Calculated properties

According to hybrid DFT (HSE06), LaTmO3 (0 1 0) (Pnma) (a half layer of LaO termination above O, from the bulk band edges) (remark: 4f levels left out) has an ionization potential of 4.74 eV.